Formula & Space group & Theory & Result \\
\hline
Mg2CdZn3O6 & C2 & SevenNet-0 (machine-learned potential) & Hill shear modulus 37.33 GPa; VRH-averaged elastic modulus E 101.3 GPa; highest Γ-point phonon frequency of the simulation cell 521.3 cm⁻¹; energy of mixing ΔE$_{mix}$ (reference states: MgZnO$_{2}$ and CdZnO$_{2}$, both in space group P-4m2) 3.281 meV per atom \\
Al$_{3}$AsGa$_{2}$P$_{4}$ & R3m & DFT-PBEsol & Hill shear modulus 46.83 GPa; VRH-averaged elastic modulus E 118.3 GPa; elastic stiffness coefficient c$_{11}$ 155.1 GPa; elastic stiffness coefficient c$_{12}$ 52.46 GPa; elastic stiffness coefficient c$_{13}$ 42.56 GPa \\